formula; case; functional; remark; net Bader charge per area of the N [e/nm²]
the C11b MoSi2(110) / 11.3 N atoms per nm² / C11b MoSi2(110) junction; listed from the bottom up, close-packed rows parallel; DFT (r2SCAN); "an idealized interface; a lower structure may exist"; -23.9